We ran r²SCAN on Sr2FeMoO6 (I4/m) and found that its contrast of the reflectance between polarisations at 633 nm is 1 points, its mean ε2 of the transitions between bands from 800 to 2500 nm is 0.3, its mean absorption of a small sphere in water from 700 to 1350 nm is 17.7 μm² per μm³ and its mean absorption of a small sphere in water from 400 to 700 nm is 2.0 μm² per μm³.
When the (10-12) surface plane of NbC8 (P6/mmm) is calculated with r²SCAN, the work function is 4.4 eV.
We ran r2SCAN+rVV10 on antimony telluride (C2/m) and found that its density is 6.25 g/cm³, its energy above competing phases is -31 meV/atom and its cohesive energy is 2.75 eV/atom. Experiment gives Sb2Te3 (R-3m) a cohesive energy of 2.53 eV per atom (heats of formation). Experiment gives Sb2Te3 (trigonal, R-3m) a density of 6.505 g/cm³.
When ZnB2S4 (I-4) is calculated with r2SCAN+rVV10, the formation energy is -0.6 eV per atom.
We ran PBEsol on the (10-12) surface plane of BaAg4Cd (P6/mmm) and found that its surface energy is 0.6 J/m².
When RhIr2Sn3 (P6_3/mmc) is calculated with r²SCAN, the bulk modulus is 162 GPa.
We ran r²SCAN on SrNd3Te4 (Pm-3m) and found that its least plasma energy over polarisations is 4.79 eV, its ratio of the second-greatest to the greatest of the three principal plasma energies is 1, its share of sunlight that a flat surface absorbs is 51 %, its transmittance of daylight through a film 10 nm thick is 88 %, its plasmonic quality −ε1/ε2 at 633 nm is 0.00 and its reflectance at 633 nm is 17 %.
We ran r2SCAN+rVV10 on Mg2Zr3N5 (C2/m) and found that its net magnetic moment is 0.0 μB per atom.